Relaxed structures from a DFT study of a single Al adatom at a B step (with a triangular microfacet), with Mn in every second site of its edge, of Al(111)

They can include metastable forms and reference structures, such as a clean host or a free molecule. Learned potentials proposed many of the starting structures, and made any amorphous part.

A clean slab (Al94Mn2, net moment 8 μB), relaxed in r2SCAN+rVV10 with the first 48 atoms held:
96
Lattice="11.284 0 0 0 13.2317 0 0 0 25.3" pbc="T T F"
Al 0 4.811 2
Al 2.821 4.811 2
Al 5.642 4.811 2
Al 8.463 4.811 2
Al 1.411 7.217 2.425
Al 4.231 7.217 2.425
Al 7.053 7.217 2.425
Al 9.874 7.217 2.425
Al 0 9.623 2.851
Al 2.821 9.623 2.851
Al 5.642 9.623 2.851
Al 8.463 9.623 2.851
Al 1.411 12.029 3.276
Al 4.231 12.029 3.276
Al 7.053 12.029 3.276
Al 9.874 12.029 3.276
Al 0 1.203 3.701
Al 2.821 1.203 3.701
Al 5.642 1.203 3.701
Al 8.463 1.203 3.701
Al 1.411 3.609 4.126
Al 4.231 3.609 4.126
Al 7.053 3.609 4.126
Al 9.874 3.609 4.126
Al 0 6.014 4.552
Al 2.821 6.014 4.552
Al 5.642 6.014 4.552
Al 8.463 6.014 4.552
Al 1.411 8.42 4.977
Al 4.231 8.42 4.977
Al 7.053 8.42 4.977
Al 9.874 8.42 4.977
Al 0 10.826 5.402
Al 2.821 10.826 5.402
Al 5.642 10.826 5.402
Al 8.463 10.826 5.402
Al 1.411 0 5.828
Al 4.231 0 5.828
Al 7.053 0 5.828
Al 9.874 0 5.828
Al 0 2.406 6.253
Al 2.821 2.406 6.253
Al 5.642 2.406 6.253
Al 8.463 2.406 6.253
Al 1.411 4.811 6.678
Al 4.231 4.811 6.678
Al 7.053 4.811 6.678
Al 9.874 4.811 6.678
Al 0.005 7.226 7.143
Al 2.816 7.226 7.143
Al 5.647 7.226 7.143
Al 8.458 7.226 7.143
Al 1.411 9.612 7.562
Al 4.231 9.621 7.566
Al 7.053 9.612 7.562
Al 9.874 9.621 7.566
Al 0.001 12.042 7.94
Al 2.82 12.042 7.94
Al 5.643 12.042 7.94
Al 8.462 12.042 7.94
Al 1.411 1.236 8.39
Al 4.231 1.229 8.375
Al 7.053 1.236 8.39
Al 9.874 1.229 8.375
Al 0.002 3.632 8.804
Al 2.82 3.632 8.804
Al 5.644 3.632 8.804
Al 8.462 3.632 8.804
Al 1.411 6.018 9.235
Al 4.231 6.015 9.207
Al 7.053 6.018 9.235
Al 9.874 6.015 9.207
Al 2.825 8.46 9.817
Al 5.638 8.46 9.817
Al 8.467 8.46 9.817
Al 11.28 8.46 9.817
Al 1.411 10.854 10.1
Al 4.231 10.861 10.114
Al 7.053 10.854 10.1
Al 9.874 10.861 10.114
Al 0.008 0.017 10.511
Al 2.813 0.017 10.511
Al 5.65 0.017 10.511
Al 8.455 0.017 10.511
Al 4.231 2.376 10.947
Al 9.874 2.376 10.947
Al 1.411 2.408 10.974
Al 7.053 2.408 10.974
Al 2.829 4.763 11.369
Al 5.634 4.763 11.369
Al 8.471 4.763 11.369
Al 11.276 4.763 11.369
Mn 4.231 7.038 11.656
Mn 9.874 7.038 11.656
Al 1.411 7.084 11.781
Al 7.053 7.084 11.781

A clean slab (Al94Mn2, net moment 6.6 μB), relaxed in PBEsol with the first 48 atoms held:
96
Lattice="11.3542 0 0 0 13.314 0 0 0 25.4574" pbc="T T F"
Al 0 4.841 2.012
Al 2.839 4.841 2.012
Al 5.677 4.841 2.012
Al 8.516 4.841 2.012
Al 1.419 7.262 2.44
Al 4.258 7.262 2.44
Al 7.096 7.262 2.44
Al 9.935 7.262 2.44
Al 0 9.683 2.868
Al 2.839 9.683 2.868
Al 5.677 9.683 2.868
Al 8.516 9.683 2.868
Al 1.419 12.104 3.296
Al 4.258 12.104 3.296
Al 7.096 12.104 3.296
Al 9.935 12.104 3.296
Al 0 1.21 3.724
Al 2.839 1.21 3.724
Al 5.677 1.21 3.724
Al 8.516 1.21 3.724
Al 1.419 3.631 4.152
Al 4.258 3.631 4.152
Al 7.096 3.631 4.152
Al 9.935 3.631 4.152
Al 0 6.052 4.58
Al 2.839 6.052 4.58
Al 5.677 6.052 4.58
Al 8.516 6.052 4.58
Al 1.419 8.473 5.008
Al 4.258 8.473 5.008
Al 7.096 8.473 5.008
Al 9.935 8.473 5.008
Al 0 10.893 5.436
Al 2.839 10.893 5.436
Al 5.677 10.893 5.436
Al 8.516 10.893 5.436
Al 1.419 0 5.864
Al 4.258 0 5.864
Al 7.096 0 5.864
Al 9.935 0 5.864
Al 0 2.421 6.292
Al 2.839 2.421 6.292
Al 5.677 2.421 6.292
Al 8.516 2.421 6.292
Al 1.419 4.841 6.72
Al 4.258 4.841 6.72
Al 7.096 4.841 6.72
Al 9.935 4.841 6.72
Al 0.003 7.285 7.175
Al 2.835 7.285 7.175
Al 5.68 7.285 7.175
Al 8.512 7.285 7.175
Al 1.419 9.672 7.625
Al 4.258 9.683 7.629
Al 7.096 9.672 7.625
Al 9.935 9.683 7.629
Al 0.001 12.129 7.985
Al 2.837 12.129 7.985
Al 5.678 12.129 7.985
Al 8.514 12.129 7.985
Al 1.419 1.26 8.441
Al 4.258 1.255 8.426
Al 7.096 1.26 8.441
Al 9.935 1.255 8.426
Al 0.004 3.669 8.848
Al 2.835 3.669 8.848
Al 5.681 3.669 8.848
Al 8.512 3.669 8.848
Al 4.258 6.062 9.231
Al 9.935 6.062 9.231
Al 1.419 6.082 9.263
Al 7.096 6.082 9.263
Al 2.854 8.529 9.93
Al 5.661 8.529 9.93
Al 8.531 8.529 9.93
Al 11.338 8.529 9.93
Al 1.419 10.941 10.167
Al 7.096 10.941 10.167
Al 4.258 10.967 10.169
Al 9.935 10.967 10.169
Al 0.012 0.057 10.575
Al 2.826 0.057 10.575
Al 5.689 0.057 10.575
Al 8.503 0.057 10.575
Al 4.258 2.432 11.011
Al 9.935 2.432 11.011
Al 1.419 2.478 11.048
Al 7.096 2.478 11.048
Al 2.852 4.852 11.415
Al 5.663 4.852 11.415
Al 8.53 4.852 11.415
Al 11.34 4.852 11.415
Mn 4.258 7.027 11.558
Mn 9.935 7.027 11.558
Al 1.419 7.155 11.839
Al 7.096 7.155 11.839

A clean slab (Al94Mn2, net moment 7.3 μB), relaxed in RPBE with the first 48 atoms held:
96
Lattice="11.4993 0 0 0 13.4841 0 0 0 25.7827" pbc="T T F"
Al 0 4.903 2.038
Al 2.875 4.903 2.038
Al 5.75 4.903 2.038
Al 8.625 4.903 2.038
Al 1.437 7.355 2.472
Al 4.312 7.355 2.472
Al 7.187 7.355 2.472
Al 10.062 7.355 2.472
Al 0 9.807 2.905
Al 2.875 9.807 2.905
Al 5.75 9.807 2.905
Al 8.625 9.807 2.905
Al 1.437 12.258 3.338
Al 4.312 12.258 3.338
Al 7.187 12.258 3.338
Al 10.062 12.258 3.338
Al 0 1.226 3.772
Al 2.875 1.226 3.772
Al 5.75 1.226 3.772
Al 8.625 1.226 3.772
Al 1.437 3.677 4.205
Al 4.312 3.677 4.205
Al 7.187 3.677 4.205
Al 10.062 3.677 4.205
Al 0 6.129 4.638
Al 2.875 6.129 4.638
Al 5.75 6.129 4.638
Al 8.625 6.129 4.638
Al 1.437 8.581 5.072
Al 4.312 8.581 5.072
Al 7.187 8.581 5.072
Al 10.062 8.581 5.072
Al 0 11.033 5.505
Al 2.875 11.033 5.505
Al 5.75 11.033 5.505
Al 8.625 11.033 5.505
Al 1.437 0 5.939
Al 4.312 0 5.939
Al 7.187 0 5.939
Al 10.062 0 5.939
Al 0 2.452 6.372
Al 2.875 2.452 6.372
Al 5.75 2.452 6.372
Al 8.625 2.452 6.372
Al 1.437 4.903 6.806
Al 4.312 4.903 6.806
Al 7.187 4.903 6.806
Al 10.062 4.903 6.806
Al 0.003 7.377 7.273
Al 2.872 7.377 7.273
Al 5.752 7.377 7.273
Al 8.622 7.377 7.273
Al 1.437 9.795 7.711
Al 4.312 9.805 7.717
Al 7.187 9.795 7.711
Al 10.062 9.805 7.717
Al 0.001 12.286 8.077
Al 2.874 12.286 8.077
Al 5.75 12.286 8.077
Al 8.624 12.286 8.077
Al 1.437 1.281 8.545
Al 4.312 1.275 8.53
Al 7.187 1.281 8.545
Al 10.062 1.275 8.53
Al 0.003 3.72 8.963
Al 2.872 3.72 8.963
Al 5.752 3.72 8.963
Al 8.622 3.72 8.963
Al 4.312 6.144 9.36
Al 10.062 6.144 9.36
Al 1.437 6.159 9.388
Al 7.187 6.159 9.388
Al 2.886 8.65 10.053
Al 5.738 8.65 10.053
Al 8.636 8.65 10.053
Al 11.488 8.65 10.053
Al 1.437 11.09 10.277
Al 4.312 11.112 10.283
Al 7.187 11.09 10.277
Al 10.062 11.112 10.283
Al 0.011 0.056 10.702
Al 2.864 0.056 10.702
Al 5.761 0.056 10.702
Al 8.613 0.056 10.702
Al 1.437 2.495 11.188
Al 4.312 2.454 11.153
Al 7.187 2.495 11.188
Al 10.062 2.454 11.153
Al 2.884 4.888 11.566
Al 5.74 4.888 11.566
Al 8.634 4.888 11.566
Al 11.49 4.888 11.566
Mn 4.312 7.134 11.783
Mn 10.062 7.134 11.783
Al 1.437 7.232 11.995
Al 7.187 7.232 11.995

A clean slab (Al94Mn2, net moment 7.2 μB), relaxed in RPBE with the first 48 atoms held:
96
Lattice="11.4993 0 0 0 13.4841 0 0 0 25.7827" pbc="T T F"
Al 0 4.903 2.038
Al 2.875 4.903 2.038
Al 5.75 4.903 2.038
Al 8.625 4.903 2.038
Al 1.437 7.355 2.472
Al 4.312 7.355 2.472
Al 7.187 7.355 2.472
Al 10.062 7.355 2.472
Al 0 9.807 2.905
Al 2.875 9.807 2.905
Al 5.75 9.807 2.905
Al 8.625 9.807 2.905
Al 1.437 12.258 3.338
Al 4.312 12.258 3.338
Al 7.187 12.258 3.338
Al 10.062 12.258 3.338
Al 0 1.226 3.772
Al 2.875 1.226 3.772
Al 5.75 1.226 3.772
Al 8.625 1.226 3.772
Al 1.437 3.677 4.205
Al 4.312 3.677 4.205
Al 7.187 3.677 4.205
Al 10.062 3.677 4.205
Al 0 6.129 4.638
Al 2.875 6.129 4.638
Al 5.75 6.129 4.638
Al 8.625 6.129 4.638
Al 1.437 8.581 5.072
Al 4.312 8.581 5.072
Al 7.187 8.581 5.072
Al 10.062 8.581 5.072
Al 0 11.033 5.505
Al 2.875 11.033 5.505
Al 5.75 11.033 5.505
Al 8.625 11.033 5.505
Al 1.437 0 5.939
Al 4.312 0 5.939
Al 7.187 0 5.939
Al 10.062 0 5.939
Al 0 2.452 6.372
Al 2.875 2.452 6.372
Al 5.75 2.452 6.372
Al 8.625 2.452 6.372
Al 1.437 4.903 6.806
Al 4.312 4.903 6.806
Al 7.187 4.903 6.806
Al 10.062 4.903 6.806
Al 0.003 7.377 7.273
Al 2.872 7.377 7.273
Al 5.752 7.377 7.273
Al 8.622 7.377 7.273
Al 1.437 9.795 7.711
Al 4.312 9.805 7.717
Al 7.187 9.795 7.711
Al 10.062 9.805 7.717
Al 0.001 12.286 8.077
Al 2.874 12.286 8.077
Al 5.75 12.286 8.077
Al 8.624 12.286 8.077
Al 1.437 1.281 8.545
Al 4.312 1.275 8.53
Al 7.187 1.281 8.545
Al 10.062 1.275 8.53
Al 0.003 3.72 8.963
Al 2.872 3.72 8.963
Al 5.752 3.72 8.963
Al 8.622 3.72 8.963
Al 4.312 6.144 9.36
Al 10.062 6.144 9.36
Al 1.437 6.159 9.388
Al 7.187 6.159 9.388
Al 2.886 8.65 10.053
Al 5.738 8.65 10.053
Al 8.636 8.65 10.053
Al 11.488 8.65 10.053
Al 1.437 11.09 10.277
Al 4.312 11.112 10.283
Al 7.187 11.09 10.277
Al 10.062 11.112 10.283
Al 0.011 0.056 10.702
Al 2.864 0.056 10.702
Al 5.761 0.056 10.702
Al 8.613 0.056 10.702
Al 1.437 2.495 11.188
Al 4.312 2.454 11.153
Al 7.187 2.495 11.188
Al 10.062 2.454 11.153
Al 2.884 4.888 11.566
Al 5.74 4.888 11.566
Al 8.634 4.888 11.566
Al 11.49 4.888 11.566
Mn 4.312 7.134 11.783
Mn 10.062 7.134 11.783
Al 1.437 7.232 11.995
Al 7.187 7.232 11.995
